HSE06 predicts that Mg6TeS4Se (space group Cm) has a computed band gap of 3.86 eV. HSE06 predicts that NbMoSi2 (space group Imm2) has a computed band gap of 0.00 eV.